First-principles data

With HSE06+D3, we obtain for Ag$_2$ZnSiSe$_4$ [I$\bar{4}$] a formation energy of -0.5 eV per atom.
Calculations on hexagonal tungsten silicide with r2SCAN yield a formation energy of -0.2 eV per atom. In the lab, WSi2 (I4/mmm) shows a formation enthalpy of -0.325 eV/atom (298 K).
With r2SCAN, we obtain for Hf$_{10}$Ga$_3$Sb$_3$ [P$\bar{6}$2m] a formation energy of -0.6 eV per atom.
Calculations on Ba(SCN)$_2$ (barium thiocyanate) [C2/c] with r2SCAN+rVV10 yield a formation energy of -0.6 eV per atom.
With r2SCAN+rVV10, we obtain for SnTe (stannous telluride) [Pnma] a formation energy of -0.3 eV per atom. In the lab, SnTe (Fm-3m) shows a formation enthalpy of -61.3 kJ/mol (298 K).
With vdW-DF-cx, we obtain for Sr$_2$Ge (distrontium germanide) [Pnma] a formation energy of -0.6 eV per atom.
Calculations on SrLaAuSi$_3$ [Fmmm] with r2SCAN yield a formation energy of -0.8 eV per atom.
With PBE0, we obtain for ZnTi$_8$Sn$_7$F$_{48}$ [Fm$\bar{3}$m] a formation energy of -3.1 eV per atom.
Calculations on Cs16NaCu15Se16 [C2/m] with HSEsol yield a formation energy of -0.8 eV per atom.
Calculations on Ta48S24Cl [P-1] (no spin) with r2SCAN yield a formation energy of -0.6 eV per atom.
With r2SCAN, we obtain for NaSr$_4$B$_3$N$_6$ [Im$\bar{3}$m] a formation energy of -1.3 eV per atom.
Calculations on MnCo$_3$Ge$_2$ [P$\bar{3}$m1] with r2SCAN yield a formation energy of -0.2 eV per atom.
Calculations on Ag5Ga [C2/m] with r2SCAN+rVV10 yield a formation energy of 0.0 eV per atom.
With HSE06+D3, we obtain for TmAlS$_3$ [Ama2] a formation energy of -1.8 eV per atom.
Calculations on ZnHfN$_2$ [Pna2$_1$] with HSE06 yield a formation energy of -1.0 eV per atom.
Calculations on ZrCu$_4$Si$_2$ [P4$_2$/mnm] with r2SCAN yield a formation energy of -0.4 eV per atom.
With PBEsol, we obtain for La$_3$Pd$_3$Zn$_8$ [Immm] a formation energy of -0.5 eV per atom.
With r2SCAN+rVV10, we obtain for Ag8Au3 [C2/m] a formation energy of -0.1 eV per atom.
With r2SCAN, we obtain for VSi [Pnma] a formation energy of -0.4 eV per atom.
With r2SCAN, we obtain for CuZr12Sn3O32 [I-43m] a formation energy of -3.1 eV per atom.
With r2SCAN+rVV10, we obtain for VCr$_2$C$_2$ [Cmcm] a formation energy of -0.2 eV per atom.
Calculations on TaCoOs [P6$_3$/mmc] with r2SCAN yield a formation energy of -0.2 eV per atom.
Calculations on HfTi$_{15}$S$_{32}$ [R$\bar{3}$m] with r2SCANh yield a formation energy of -1.5 eV per atom.
With r2SCAN, we obtain for La$_3$CSb [P6$_3$/mmc] a formation energy of -0.8 eV per atom.
Calculations on BaSrZrNbO$_6$ [P4mm] with PBEsol yield a formation energy of -3.1 eV per atom.
Calculations on ZnIn2SnO6 [Ibca] with r2SCAN+rVV10 yield a formation energy of -1.8 eV per atom.
Calculations on CdSc2Te4 [Fd-3m] with r2SCAN+rVV10 yield a formation energy of -1.2 eV per atom.
With r2SCAN, we obtain for Lu2RuIr3 [P63/mmc] a formation energy of -0.8 eV per atom.
With r2SCAN, we obtain for W$_3$Mo [Fm$\bar{3}$m] a formation energy of 0.0 eV per atom.
Calculations on La$_3$Pd$_8$Bi$_4$ [Fm$\bar{3}$m] with r2SCAN yield a formation energy of -0.7 eV per atom.
With r2SCAN+rVV10, we obtain for K$_2$Sc$_2$Bi$_2$S [I4/mmm] a formation energy of -1.2 eV per atom.
With r2SCAN, we obtain for Cu$_2$HgGeSe$_2$S$_2$ [C2] a formation energy of -0.3 eV per atom.